Formula  Symmetry  System  Method  Remark  Substitutional energy [eV]
ScSbTe  I4/mmm  chlorine on the tellurium site, site fraction 1/10  DFT (PBEsol)  doubtful  -0.8